the H2N–Si–O–Si(O)–OCH3 surface dimer under +2% strain was studied in DFT-PBE, where its steric and strain contribution to the energy equals 0.18 eV per dimer and its ionisation potential equals 3.91 eV.
Within DFT-PBE, HO–Si–O–Si–OH dimers at −1% strain is found to have a steric and strain contribution to the energy of -0.43 eV per dimer and an ionisation potential of 4.73 eV.
the H3CO–Si–O–Si(NH)–OH surface dimer under +1.5% strain was studied in DFT-PBE, where its steric and strain contribution to the energy equals 0.36 eV per dimer and its ionisation potential equals 4.59 eV.
Within DFT-PBE, NC–Si–O–Si–H dimers at +0.5% strain is found to have a steric and strain contribution to the energy of 0.30 eV per dimer and an ionisation potential of 6.82 eV.
the H-Si(NH)(O)-O-Si-Br dimer structure at +2% strain was studied in DFT-PBE, where its steric and strain contribution to the energy equals 0.64 eV per dimer.
Within DFT-PBE, the H2N–Si–CH2–Si–CH3 surface dimer is found to have a steric and strain contribution to the energy of 0.93 eV per dimer.
Within DFT-PBE, H2N–Si–O–Si(NH)–OH dimers at +0.5% strain is found to have a steric and strain contribution to the energy of 0.50 eV per dimer and an ionisation potential of 3.87 eV.
the HO-Si(O)-O-Si-CH3 dimer model with +0.5% imposed strain was studied in DFT-PBE, where its steric and strain contribution to the energy equals 0.54 eV per dimer.
NC–Si–CH2–Si–NH2 dimers at −1% strain was studied in DFT-PBE, where its steric and strain contribution to the energy equals 0.61 eV per dimer and its ionisation potential equals 5.69 eV.
the CH2-bridged dimer H2N–Si(NH)–CH2–Si–OH subjected to +0.5% strain was studied in DFT-PBE, where its steric and strain contribution to the energy equals 1.09 eV per dimer and its ionisation potential equals 3.25 eV.
Within DFT-PBE, H2N–Si(O)–O–Si(NH)–OH dimers at +0.5% strain is found to have a steric and strain contribution to the energy of 1.06 eV per dimer and an ionisation potential of 3.97 eV.
the NC–Si–NH–Si(NH)(O)–F surface dimer under −0.4% strain was studied in DFT-PBE, where its steric and strain contribution to the energy equals 1.18 eV per dimer and its ionisation potential equals 5.86 eV.